formula & case & functional & remark & result \\
\hline
otherwise Cl-covered Si(001)-2×1 & reaction PH3(g) → PH2* + H* (dissociative adsorption) at the two atoms of one dimer (bare Si and bare Si), 2.36 nm² cell & rev-vdW-DF2//r2SCAN+rVV10 & r2SCAN+rVV10 missed its lab check on barriers & activation barrier from the adsorbed state 0.67 eV; transition-state energy relative to the separated reactants -0.68 eV; reverse barrier 1.64 eV \\
OH-terminated a-SiO$_{2}$, 4.1 OH/nm² & etch step (*O)2Si(OH)2 + HF(g) → (*O)2SiF(OH) + H2O(g) (HF replacing OH), at a site where one Si atom starts bonded to O at 1.60, O at 1.63, O at 1.64, O at 1.64 Å, 1.45 nm² cell & ωB97M-V//r2SCAN+rVV10 & r2SCAN+rVV10 missed its lab check on barriers; one patch of a glass that a learned potential made; one site of one small amorphous model; the surface is metastable, as it has a lower form & intrinsic activation energy (relative to the adsorbed reactant) 0.89 eV; transition-state energy relative to the separated reactants 0.35 eV; reverse activation barrier relative to the adsorbed products 0.75 eV \\